Calculated properties

ordered CdS$_{0.75}$Te$_{0.25}$ (P3m1) was studied in Stillinger-Weber (force field), where its elastic constant C44 equals 30.94 GPa, its Poisson's ratio (Hill average) equals 0.255, its longitudinal speed of sound in a polycrystal equals 4.389 km/s, its transverse speed of sound in a polycrystal equals 2.517 km/s and its elastic Debye temperature equals 277.9 K.
ordered CsCl$_{0.8}$I$_{0.2}$ (P4/mmm) was studied in PET-MAD-S 1.6 (machine-learned potential), where its elastic constant C44 equals 5.38 GPa.
In4GaAlP6 (P3m1) was studied in PET-OMAD-S (machine-learned potential), where its elastic constant C44 equals 28.25 GPa, its Poisson's ratio (Hill average) equals 0.294, its Vickers hardness (empirical estimate) equals 5.023 GPa, its longitudinal speed of sound in a polycrystal equals 5.126 km/s, its transverse speed of sound in a polycrystal equals 2.770 km/s and its elastic Debye temperature equals 320.5 K.
Within MACE-MPA-0 (machine-learned potential), Co$_{3}$Ta$_{3}$Ge$_{2}$Si (P$\bar{6}$) is found to have an elastic constant C44 of 127.7 GPa.
InGaSe3 (R32) was studied in MACE-MPA-0 (machine-learned potential), where its elastic constant C44 equals 4.21 GPa.
Cd$_{3}$Ta (Pm$\bar{3}$m) was studied in PBE, where its elastic constant C44 equals 61.44 GPa, its Poisson's ratio (Hill average) equals 0.297, its longitudinal speed of sound in a polycrystal equals 3.887 km/s, its transverse speed of sound in a polycrystal equals 2.088 km/s and its elastic Debye temperature equals 256.4 K.
AlGa$_{3}$N$_{3}$P (P3m1) was studied in PET-MAD-S 1.6 (machine-learned potential), where its elastic constant C44 equals 71.18 GPa.
Within PET-OMAD-S (machine-learned potential), Pb$_{3}$Si$_{5}$ (R3m) is found to have an elastic constant C44 of 21.03 GPa.
Within r²SCAN, B2 RuV (Pm$\bar{3}$m) is found to have an elastic constant C44 of 103.4 GPa, a Poisson's ratio (Hill average) of 0.355, a longitudinal speed of sound in a polycrystal of 6.429 km/s, a transverse speed of sound in a polycrystal of 3.049 km/s and an elastic Debye temperature of 430.5 K.
Within PET-OMAD-S (machine-learned potential), Ba2Sb (I4/mmm) is found to have an elastic constant C44 of 11.27 GPa, a Poisson's ratio (Hill average) of 0.253, a longitudinal speed of sound in a polycrystal of 2.871 km/s, a transverse speed of sound in a polycrystal of 1.651 km/s and an elastic Debye temperature of 158.0 K.
YLaB$_{8}$C$_{4}$ (I4/mmm) was studied in PET-OMat-S (machine-learned potential), where its elastic constant C44 equals 61.77 GPa.
CaSi$_{2}$ (P6/mmm) (lattice fixed to that of BaSi$_{2}$) was studied in PBE+D3(BJ), where its elastic constant C44 equals 7.55 GPa.